Computed values

According to r²SCAN, triclinic Li4CoO4 (space group P-1) has a formation energy of -1.77 eV/atom.
At the HSE06 level, cubic ScGa3P4 (space group P-43m) shows a computed direct gap Eg^dir of 2.19 eV, a ρ_calc of 3.58 g/cm^3 and an energy relative to competing phases of 220 meV/atom.
At the r²SCAN level, tetragonal TiNi2B2C (space group I4/mmm) shows a shear modulus μ of 51 GPa and an elastic modulus of 143 GPa.
At the PBE level, monoclinic Ca4Be5B2N8 (space group Cm) (non-spin-polarized) shows a volume per atom of 10.9 A^3/atom.